DFT results

r2SCAN with semicore states run on amorphous InGaZnO4 (cooled at 270 K/ps), Zn atom (bonded to 4 O at 1.93 to 2.08 Å), defect-free, quenched sample 4 (remark: such values missed their lab check; a learned potential made the glass) finished: ⁶⁷Zn NMR quadrupolar coupling parameter C_Q = -19.8 MHz
LAK on r2SCAN geometries run on amorphous indium gallium zinc oxide with an atomic ratio of In:Ga:Zn = 1:1:4, Zn atom (bonded to 5 O at 1.92 to 2.38 Å), defect-free, quenched sample 2 (remark: such values missed their lab check; a learned potential made the glass) finished: ⁶⁷Zn NMR quadrupolar coupling parameter C_Q = -16.2 MHz
LAK on r2SCAN geometries run on amorphous indium gallium zinc oxide with an atomic ratio of In:Ga:Zn = 3:1:1, Zn atom (bonded to 4 O; 2.64 Å from the defect) at an O vacancy (charge 0; the missing O was bonded to 1 In and 2 Ga; nearest metals Ga at 1.6 Å, In at 1.7 Å, Ga at 2.4 Å, Zn at 2.6 Å and In at 3.4 Å) (remark: such values missed their lab check; a learned potential made the glass) finished: ⁶⁷Zn NMR quadrupolar coupling parameter C_Q = -15.1 MHz
LAK on r2SCAN geometries run on amorphous indium gallium zinc oxide with an atomic ratio of In:Ga:Zn = 1:1:2, Zn atom (bonded to 3 O; 3.47 Å from the defect) at an O vacancy (charge 0; the missing O was bonded to 1 In, 1 Ga and 2 Zn; nearest metals In at 1.5 Å, Zn at 2.2 Å, Zn at 2.3 Å, Ga at 2.7 Å and Zn at 3.5 Å) (remark: such values missed their lab check; a learned potential made the glass) finished: ⁶⁷Zn NMR quadrupolar coupling parameter C_Q = 51.0 MHz
HSE06 on r2SCAN geometries run on non-crystalline In-Zn oxide of metal composition In:Zn = 1:3, Zn atom (bonded to 4 O; 3.25 Å from the defect) at an O vacancy (charge 0; the missing O was bonded to 1 In and 3 Zn; nearest metals Zn at 1.6 Å, Zn at 1.8 Å, In at 1.9 Å, Zn at 3.1 Å and Zn at 3.2 Å) (remark: such values missed their lab check; a learned potential made the glass; it may ionize in a larger cell) finished: ⁶⁷Zn NMR quadrupolar coupling parameter C_Q = 15.6 MHz
HSE06 on r2SCAN geometries run on amorphous In-Ga-Zn oxide (In:Ga:Zn = 5:1:6), Zn atom (bonded to 4 O; 2.47 Å from the defect) at interstitial H (charge +1; as a hydroxyl; nearest metals Zn at 2.5 Å, Zn at 2.6 Å, In at 2.7 Å, In at 3.0 Å and Zn at 3.3 Å) (remark: such values missed their lab check; a learned potential made the glass) finished: ⁶⁷Zn NMR quadrupolar coupling parameter C_Q = -31.6 MHz
LAK on r2SCAN geometries run on non-crystalline In-Zn oxide of metal composition In:Zn = 1:1, Zn atom (bonded to 5 O; to 4 O without the defect; 2.11 Å from the defect) at an O vacancy holding one H (charge +1; as H on metal; the missing O was bonded to 1 In and 3 Zn; nearest metals Zn at 1.9 Å, Zn at 2.0 Å, Zn at 2.1 Å, Zn at 2.7 Å and In at 3.0 Å) (remark: such values missed their lab check; a learned potential made the glass; includes a lasting rearrangement of the glass) finished: ⁶⁷Zn NMR quadrupolar coupling parameter C_Q = 35.8 MHz